Calculated properties

r²SCAN run on amorphous Ga-Zn-O with Ga:Zn = 1:5, Zn atom (bonded to 4 O; 3.07 Å from the defect) at interstitial H (charge -1; as H on metal; nearest metals Zn at 1.6 Å, Zn at 1.7 Å, Zn at 2.4 Å, Zn at 2.4 Å and Zn at 3.0 Å) (remark: not checked against measurements; a learned potential made the glass; usually not the lowest form at this charge; without the cell's charged background, about 0.2 eV higher per unit of positive charge; with the core hole its sign may differ) finished: ΔE_B(Zn 1s, initial state) with respect to the pristine-film Zn average = -0.02 eV, Zn 1s BE shift (initial state only, same atom, defective minus pristine) = 0.29 eV
r²SCAN run on anatase TiO2 in I41/amd, Mn on Ti's site, net spin 3 μB at charge 0 and 4 μB at charge -1 (remark: from an extrapolated curve; such values missed their lab check) finished: lattice relaxation energy in charge state -1, starting from the relaxed structure of charge state 0 = 0.82 eV, S_HR in charge state -1, from the geometry of charge state 0 = 14
r²SCAN ΔSCF run on amorphous In-Ga-Zn oxide (In:Ga:Zn = 4:1:1), Ga atom (with a share of the trapped electrons; neighbours O at 1.87, 1.88 and 1.96 Å; nearest metal Zn at 2.49 Å; 1.74 Å from the defect) at an O vacancy (charge 0; the missing O was bonded to 2 In, 1 Ga and 1 Zn; nearest metals Zn at 1.7 Å, Ga at 1.7 Å, In at 2.4 Å, In at 2.4 Å and Ga at 3.3 Å) (remark: not checked against measurements; a learned potential made the glass) finished: Ga 2p core-level binding energy shift relative to the Ga average in the defect-free film = -0.60 eV
transition-state theory on HSE06-D3(BJ)//r²SCAN+rVV10 run on diamond(100)-(2×1), with one H on each dimer atom, etch step (*C)2(*CH)CH + CF3(g) → (*C)2(*CH)C• + CHF3(g) (CF3• taking H), simulation box with 1.01 nm² in-plane area (remark: this method missed its lab check on barriers; semilocal DFT tends to lower or remove radicals' barriers) finished: log₁₀ of the barrier-crossing rate (s⁻¹ per free site) from the gas phase at 25 °C and 1 Torr = 0.9, log₁₀ of the barrier-crossing rate (s⁻¹ per free site) from the gas phase at 250 °C and 1 Torr = 1.6, log₁₀ of the barrier-crossing rate (s⁻¹ per free site) from the gas phase at 600 °C and 1 Torr = 2.3, log10 of the forward rate constant (s⁻¹) at 25 °C, starting from the adsorbed reactant = 9.5
r²SCAN on HSE06 geometries run on zincblende indium phosphide, Mg–vacancy complex (MgIn–VP), charge +1, spin 1/2, about C3v symmetry, nucleus: P with 4 In at 2.55 to 2.56 Å, 6.31 Å from the atom with the most spin, mean of 6 alike (remark: this charge is never the stable one; the isotropic part lacks core polarization) finished: isotropic ³¹P hyperfine coupling constant = 14.3 MHz, anisotropic part of the ³¹P hyperfine tensor, (A∥ − a_iso)/2 = 1.40 MHz
HSE06 on r²SCAN+rVV10 geometries run on Pca21 ZrO2 with N replacing 3.12% of the anions and H replacing 3.12% of the anions, stress-free Zr32O60N2H2 supercell, uniform polarization switching with interchange of the polar and nonpolar layers finished: theoretical band gap (at the transition state) = 4.9 eV
harmonic transition-state theory on optB88-vdW//rev-vdW-DF2 run on reaction Ru(CH3)Cp(CO)2* + H* → Ru(CH3)(CO)2* + CpH* on Ru(0001) (remark: the same calculation in rev-vdW-DF2 missed its lab check on barriers; a ligand is bound by another atom than usual; only an estimate, as no saddle converged) finished: 300 °C reverse rate constant per site at unit coverages, log10(k/s⁻¹) = 2.7
DD-PBE0 on HSE06 geometries run on beta-Ga2O3 in C2/m, Be on Ga's site next to Fe on Ga's site, charge -1, spin 5/2, on the Ga site with 4 O at a mean 1.84 Å and the Ga site with 6 O at a mean 2.00 Å, about C1 symmetry, nucleus: O with 3 Ga at 1.86 to 2.08 Å and 1 Fe at 2.07 Å, 2.07 Å from the atom with the most spin finished: isotropic part of the ¹⁷O hyperfine tensor = -9.82 MHz, uniaxial hyperfine constant b of the oxygen-17 nucleus (A∥ = a + 2b) = -2.77 MHz, e²qQ/h for ¹⁷O = -2.58 MHz, local spin population from Voronoi analysis = 0.079 electrons
r²SCAN run on Ti2CN in I41/amd, No. 141, vacancy-mediated migration of Sb, atomically ordered alloy, impurity substituting for titanium and paired with a vacant titanium site finished: Bader charge on Sb at the saddle point = 2.10 e, magnetic moment of Sb at the transition state = 0 Bohr magnetons, defect relaxation volume in the saddle-point configuration = 10.8 Å³, shortest Sb-N interatomic distance at the saddle point = 2.09 Å, shortest Sb-C interatomic distance at the saddle point = 2.14 Å
HSE run on wurtzite indium nitride, Pt-for-In substitution (PtIn), chemical potentials referenced to the elemental phases (remark: an unsure finite-size correction; a hybrid suits this metal reservoir poorly; not checked against measurements) finished: formation energy E_f of the defect with charge +1 for a Fermi level at the top of the valence band = 3.32 eV
HSE run on wurtzite zinc oxide, F–vacancy complex (FO–VZn), net spin moment: 2 μB for charge +1, 1 μB for charge 0 finished: (+1/0) CTL above the VBM = 0.37 eV, (+1/0) CTL below the CBM = 2.17 eV
ωB97X-D3(BJ) run on transition state of the gas-phase reaction Ru(C2H5)Cp(CO) + Si(NH2)(OSiH3)3 → RuH(NHSi(OSiH3)3)(C2H5)Cp(CO), singlet path; second reactant: a molecular model of an amino group on oxide; surface modeled: silicon oxynitride finished: length of the breaking H–N bond = 1.58 Å, H-N Mayer bond order (breaking bond) = 0.16, incipient Ru–H bond distance = 1.58 Å, Mayer bond order of the forming Ru-H bond = 0.67, incipient Ru–N bond distance = 2.12 Å, Mayer bond order of the forming Ru-N bond = 0.49
r²SCAN on HSE06 geometries run on o-hafnium oxide in Pca21, No. 29, Zr–Zr complex (ZrHf–ZrHf), spin-1/2 center with charge -1 and roughly C1 symmetry (remark: the electron may be partly the host's own) finished: spin population summed over all Hf atoms = 0.11 electrons, spin population summed over all O atoms = 0.31 electrons, spin population summed over all Zr atoms = 0.58 electrons
r²SCAN + Kubo-Greenwood on PBEsol geometries run on nickel monosilicide in Pnma, No. 62, ruthenium atoms randomly occupying nickel lattice sites, mean over directions with stationary atoms, defect-to-lattice-site ratio 6.2:100, or 12% of the nickel positions (remark: a cell changed shape, which a film might not allow) finished: residual (zero-temperature) resistivity = 87.6 uOhm cm, ratio of residual resistivity ρ_0 to defect content = 14 μΩ cm per % of sites
RPBE on r²SCAN geometries run on Ti in P63/mmc, dissolved Cr (remark: the same calculation in r2SCAN missed its lab check; this route is in doubt) finished: equilibrium interstitial diffusion activation energy Q, measured from its lowest-energy site = 1.44 eV
rev-vdW-DF2//r²SCAN+rVV10 run on AsH3 on the fully Si–Cl terminated Si(111) surface, not dissociated, surface concentration 0.87E14 cm-2 (remark: not checked against measurements) finished: adsorption energy, negative when adsorption is favourable = -0.14 eV
HSE run on diamond-cubic germanium in Fd-3m, No. 227, C–S complex (CGe–SGe), at the measured lattice, charge +1, spin 1/2, about C3v symmetry, nucleus: S with 3 Ge at 2.40 Å, part of the defect, 3.29 Å from the atom with the most spin finished: ³³S quadrupolar coupling constant C_Q = 24.9 MHz, asymmetry parameter η = 0.00, local spin population from Voronoi analysis = 0.020 electrons, site-projected net spin of s character (PAW sphere) = 0.005 electrons, spin-up minus spin-down p occupation in the atom's PAW sphere = 0.009 electrons
BEEF-vdW + harmonic transition-state theory on rescaled rev-vdW-DF2 geometries and vibrations run on H diffusion into the Mo(111) surface, H at 1.9 at./nm², from its strongest binding site up to 2.15 Å under the surface to its strongest 2.15 to 4.3 Å under it, uncorrected for tunneling (remark: the same calculation in rev-vdW-DF2 missed its lab check) finished: log10 of the rate coefficient in 1/s at 200 °C = 11.0, log10 of the rate coefficient in 1/s at 300 °C = 11.4, log10 of the rate coefficient in 1/s at 400 °C = 11.7
ωB97M-V//ωB97X-D3(BJ) run on gas-phase dissociation La(NH2)(NEtMe)2⁺ → La(NEtMe)2 + NH2⁺ (remark: not checked against measurements) finished: fragmentation energy at 0 K = 8.75 eV
harmonic transition-state theory on optB88-vdW//rev-vdW-DF2 run on the reaction BH3* → BH2* + H* on Ir(111) precovered with 3.1 acac per nm², 1.61 nm² cell, acac: acetylacetonate (remark: the same calculation in rev-vdW-DF2 missed its lab check on clean surfaces' barriers; the layer has a lower arrangement that the search missed; the search may have missed a lower arrangement of the layer; any barrier to entering the layer is left out; no saddle was found on the path; further bonds break past the saddle) finished: log10 of the reactive sticking coefficient at 300 °C, neglecting site blocking by the layer = 0.0
r²SCAN run on amorphous In-Ga-Zn oxide (In:Ga:Zn = 1:1:2), Ga atom (bonded to 4 O; 3.04 Å from the defect) at an O vacancy (charge +2; the missing O was bonded to 1 Ga and 2 Zn; nearest metals Zn at 2.4 Å, Zn at 2.5 Å, Ga at 3.0 Å, Zn at 3.1 Å and Ga at 3.3 Å) (remark: not checked against measurements; a learned potential made the glass; without the cell's charged background, about 0.2 eV higher per unit of positive charge; with the core hole its sign may differ) finished: ΔE_B(Ga 1s, initial state) with respect to the pristine-film Ga average = 0.22 eV, Ga 1s BE shift (initial state only, same atom, defective minus pristine) = 0.32 eV
r²SCAN run on amorphous In-Ga-O with In:Ga = 2:1, Ga atom (bonded to 5 O; 3.75 Å from the defect) at an O vacancy holding one H (charge +1; as H on metal; the missing O was bonded to 4 In; nearest metals In at 2.2 Å, In at 2.2 Å, In at 2.4 Å, In at 2.6 Å and In at 3.6 Å) (remark: such values missed their lab check; a learned potential made the glass) finished: nuclear quadrupole coupling constant C_Q of ⁷¹Ga = 11.8 MHz, electric field gradient asymmetry parameter = 0.56
binary-encounter-Bethe (BEB) theory on G0W0 levels//ωB97X-D3(BJ) run on gaseous PtBr4, name: platinum tetrabromide (remark: not checked against measurements; a ground state's spin is unsure) finished: maximum total ionisation cross section by electron impact = 23.6 Å², incident electron energy at maximum ionization cross section = 62 eV
harmonic transition-state theory on r²SCAN+rVV10//rev-vdW-DF2 run on reaction Pt(MeCp)(CH3)3* + O* → Pt(MeCp)(CH2)(CH3)2* + OH* on Pt(111) (remark: the same calculation in rev-vdW-DF2 missed its lab check on barriers; an adsorbate's ring lies on the surface, and has nearly left its metal) finished: 300 °C reverse rate constant per site at unit coverages, log10(k/s⁻¹) = -13.5
HSE run on stibnite Sb2S3 in Pnma, Er on Sb's site, on the 4c site with 5 S neighbours at a mean 2.70 Å (remark: a lower state may be missing; a further charge may be stable) finished: max. stable charge state q = 2 e, lowest charge state that is stable = -2 e
r²SCAN+rVV10 run on β-Si3N4(0001) with 6.0 NH2 and 6.0 NH per nm², reaction N-Ti(NH2)(NMe2)2* + NH3 → N-Ti(NH2)2(NMe2)* + HNMe2 (co-reactant's ligand exchange; following N-H* + Ti(NMe2)4 → N-Ti(NMe2)3* + HNMe2 and then N-Ti(NMe2)3* + NH3 → N-Ti(NH2)(NMe2)2* + HNMe2; the grafted Ti is bonded to one NH of the surface), 1.50 nm² cell (remark: this method missed its lab check on barriers) finished: reaction barrier with respect to the adsorbed initial state = 0.93 eV, saddle-point energy relative to the reactant asymptote = 0.57 eV, E(TS) − E(adsorbed products) = 0.35 eV, overall barrier height including desorption, max(E_j − E_i) over all states i and later states j = 0.93 eV
HSE run on Al7BN8 in Cm, No. 8, Ag-for-B substitution (AgB), atomically ordered alloy, each species in equilibrium with its pure elemental phase (remark: not checked against measurements) finished: energy of defect formation with the Fermi level at the gap centre = 3.27 eV, most stable charge state with the Fermi level at midgap = -2 e, formation energy E_f of the defect with charge +1 for a Fermi level at the top of the valence band = 4.72 eV, formation energy E_f of the defect with charge 0 for a Fermi level at the top of the valence band = 5.28 eV, formation energy E_f of the defect with charge -1 for a Fermi level at the top of the valence band = 6.39 eV, formation energy E_f of the defect with charge -2 for a Fermi level at the top of the valence band = 8.31 eV
HSE06 ΔSCF on r²SCAN+rVV10 geometries run on OH-terminated amorphous SiO2 (4.1 OH nm⁻²), C atom (in C11H24N3Zr; bonded to 3 H and N; C-N 1.47 Å; one of 4 alike) of reacted ZrCp(NMe2)3 (turned into C11H24N3Zr (with H from the slab, on O)), at a coverage of 0.69/nm² (remark: not checked against measurements; one small patch, and a learned potential made the glass; the surface is metastable, as it has a lower form; other products may be lower) finished: C 1s BE shift vs. C bonded to 3 H and N in ZrCp(NMe2)3(g) = -0.01 eV
ωB97X-D3(BJ) run on gaseous PtH(CH2CHCH2)2(OH) finished: dipole moment = 2.83 D
harmonic transition-state theory on r²SCAN+rVV10//rev-vdW-DF2 run on the reaction SiH3N(CH3)2* → SiH2N(CH3)2* + H* on Ru/Si-terminated CsCl-type RuSi(110) precovered with 6.2 CO per nm², 0.97 nm² cell (remark: the same calculation in rev-vdW-DF2 missed its lab check on clean surfaces' barriers; the surface itself rearranges; an adsorbed state may be short-lived; may be too fast, as any rise to the separated fragments isn't counted) finished: base-10 logarithm of the forward reaction rate constant in s⁻¹ at 200 °C = 6.6, base-10 logarithm of the forward reaction rate constant in s⁻¹ at 300 °C = 7.8, base-10 logarithm of the forward reaction rate constant in s⁻¹ at 400 °C = 8.6
GGA-PBEsol run on cubic rocksalt (B1) AlN with strontium and germanium substituting 4.17% and 4.17% of the cations, respectively, fully relaxed Al44Sr2Ge2N48 supercell, one special quasi-random structure (remark: the same calculation in r2SCAN+rVV10 missed its lab check) finished: ΔE vs. wurtzite (B4) = 318.7 meV per formula unit
r²SCAN run on Cl_O in low-density a-InGaZnO4 (5.24 g/cm³), charge +1, as a chloride ion, with Cl bonded to Ga at 2.21 Å, Ga at 2.42 Å (remark: a learned potential made the glass; a lower form exists) finished: highest harmonic vibrational frequency of the defect atoms (host fixed) = 318 cm^-1, q_Bader of that Cl = -0.61 e